Simulation summary

Q: What does r²SCAN with half a core hole give for the mean spectrum of 8 random O atoms in amorphous InGaZnO<sub>4</sub> quenched at 3 K/ps (sample 1, generated by quenching, no defect introduced, smeared by 1 eV, energy axis anchored to the peak position measured for ZnO) (remark: such values missed their lab check; a learned potential made the glass)?
A: The onset of the O K-edge absorption (where the cross-section reaches 0.25 Mb) is 532.12 eV, the centroid of the O K-edge absorption (over 528 to 548 eV) is 538.81 eV and the peak energy of the O K-edge absorption (the only peak) is 539.2 eV.

Q: What does r²SCAN with half a core hole give for an O atom (neighbours Ga at 1.83 Å (which has 4 O), Zn at 1.88 Å (4 O), In at 2.02 Å (5 O)) in amorphous In-Ga-Zn oxide (In:Ga:Zn = 4:2:3) (defect-free, quenched sample 2, 1 eV broadening, energy scale calibrated to ZnO's measured peak) (remark: such values missed their lab check; a learned potential made the glass)?
A: The onset of the O K-edge absorption (where the cross-section reaches 0.25 Mb) is 531.96 eV, the centroid of the O K-edge absorption (over 528 to 548 eV) is 539.18 eV, the peak energy of the O K-edge absorption (1st of 4 peaks) is 533.5 eV, the peak energy of the O K-edge absorption (2nd of 4 peaks) is 536.9 eV, the peak energy of the O K-edge absorption (3rd of 4 peaks) is 538.7 eV and the peak energy of the O K-edge absorption (4th of 4 peaks) is 544.8 eV.